LAK gives Pt₅Ga₃ in Cmmm (r2SCAN structure, axes c < a < b) (remark: the lattice has imaginary phonons at 295 K in one or more functionals) an average carrier speed at the Fermi level of 7.35 ×10⁵ m/s.

r2SCAN predicts that a Ga atom (bonded to 4 O; 3.56 Å from the defect) at interstitial H (charge -1; as a hydroxyl; nearest metals Zn at 2.5 Å, In at 2.7 Å, In at 2.7 Å, Ga at 2.9 Å and Ga at 3.6 Å) in low-density a-InGaZnO₄ model with ρ = 4.75 g·cm⁻³ (remark: not checked against measurements; a learned potential made the glass; it may ionize in a larger cell; metals trap two of the electrons, and in HSE06 such forms are almost never as stable as charge +1; without the cell's charged background, about 0.2 eV higher per unit of positive charge; with the core hole its sign may differ) has an initial-state gallium 1s core-electron binding energy minus its mean value in the film without defects of 0.23 eV and an initial-state Ga 1s core-level binding energy shift relative to the same atom in the defect-free structure of -0.04 eV.